Crystal, Functional, Remark, Segregation energy from the same defect in bulk RuAl (negative if bound) [eV]
diffusion of the pair of substitutional Mn and a vacancy on Ru sites along the Σ5 (310)[001] symmetric tilt grain boundary in CsCl-type RuAl, RPBE, not checked against measurements, -0.99